First-principles data

With GGA-PBEsol, we obtain for wurtzite AlN co-doped with Ca (8.33% of cation sites) and Zr (8.33% of cation sites) ((0001) epitaxial film, biaxial strain of -3%, alloy modelled by one Al40Ca4Zr4N48 SQS, spatially uniform P reversal passing through hexagonal BN-like layers) (remark: not checked against measurements) a polarization reversal barrier of 544.7 meV per formula unit, an E_reversed − E_initial (dopants fixed in place) of 17.5 meV per formula unit and a spontaneous polarisation along c, taken as half the switched charge of 137.7 μC cm⁻².
With DFT-LDA, we obtain for wurtzite GaN co-doped with Be (16.7% of cation sites) and Zr (16.7% of cation sites) (σ = 0, Ga32Be8Zr8N48 SQS (one configuration), lowest path found for P reversal of 48 f.u., no constraint on the path) (remark: not checked against measurements) a polarization reversal barrier of 75.5 meV per formula unit.